Simulation summary

- (111)-oriented copper with 6.1 × 10¹⁴ fluorine atoms/cm² added to its bare surface, recoil ejection of CuF from the surface, collective kick of the CuF unit (shared ligands in) along the surface normal, outward, 9 Cu–Cu and 2 F–Cu bonds to the surface, Cu at −1.44 Å relative to the highest atom, 0.66 nm² cell, 0 K, one 5.356 eV trajectory: r²SCAN molecular dynamics (remark: may be off, as the trajectory didn't conserve energy well) F_restoring on CuF at t = 145.53 fs 0.55 eV/Å, F_restoring on CuF at t = 181.49 fs 0.47 eV/Å, F_restoring on CuF at t = 217.45 fs 0.07 eV/Å